Computed values

compound  symmetry  case  theory  surface energy σ [J m-2]
Bi3In4  No. 63  (170) surface  r2SCAN+rVV10  0.47
Au3Cs  No. 166  (01-18) surface  r2SCAN+rVV10  0.56
Ga7CuTa16C4  No. 160  (01-15) surface  r²SCAN  2.58
ScLiO2  No. 62  (011) surface  r2SCAN+rVV10  1.42
α-MoO3  -  (010) surface  r²SCAN  0.07
Ta6O  No. 12  (001) surface  r²SCAN  2.40
Sc2PbO2  No. 139  (102) surface  r²SCAN  0.87
Zr2N  No. 136  (211) surface  r²SCAN  2.19
cinnabar-type HgSe  -  (11-20) surface  r2SCAN+rVV10  0.37
wurtz-kesterite ZnCu2SiS4  -  (010) surface  r²SCAN  0.37
Ta2H3  No. 43  (101) surface  r²SCAN  0.76
Zr3N2  R-3m  (0001) surface  PBEsol  2.16
AuSr2Te  No. 166  (10-17) surface  r2SCAN+rVV10  0.62
Al2NiZr  No. 63  (010) surface, nonmagnetic calculation  r2SCAN+rVV10  2.16
AlHg2CsSe4  No. 152  (01-13) surface  r²SCAN  0.26
V4CdO11  No. 63  (011) surface  r²SCAN  0.41
ordered Cd0.5Zn0.5Sb2  No. 22  (131) surface  r2SCAN+rVV10  0.50
Al12Ru4Er3  No. 194  (10-10) surface  r²SCAN  1.63
PtNiFe  No. 151  (0001) surface  r²SCAN  1.89
Ga2SrO4  No. 62  (010) surface  r²SCAN  1.23
beta-PbO  -  (100) surface  r²SCAN  0.06
Mg4B6O12Te  No. 217  (411) surface  r²SCAN  1.12
Mo4SrO8  No. 2  (01-1) surface  r²SCAN  1.35
Fe3MnV6  No. 166  (0001) surface  r²SCAN  2.67